MFM capacitor at V = 0 (film: Pca21 ZrO2 (111), both electrodes: Ru (0001)), 10 cation planes thick, hcp Ru strained to fit the film, abrupt single-domain model, polarization counted from cubic fluorite, at the interface that the polarization points toward | r²SCAN+rVV10 (remark: not checked against measurements) | areal density of contacts from the film's O to the electrode's Ru 6.6 per nm² | shortest length of contacts from the film's O to the electrode's Ru 2.03 Å | mean length of contacts from the film's O to the electrode's Ru 2.08 Å | areal density of contacts from the film's Zr to the electrode's Ru 30.6 per nm² | shortest length of contacts from the film's Zr to the electrode's Ru 2.97 Å | mean length of contacts from the film's Zr to the electrode's Ru 3.36 Å